First-principles data

PBE run on PtFeMn (space group Fmm2, #42), -1.5% [001] uniaxial strain finished: net spin moment = 0.00 μB per atom